antiperovskite Ba3SnO (space group Pm-3m, cubic) by PBEsol → Hill shear modulus 28.15 GPa, polycrystalline Young's modulus (Hill) 68.76 GPa, c11 78.91 GPa, c12 22.22 GPa, c44 28.02 GPa, Poisson's ratio (Hill) 0.221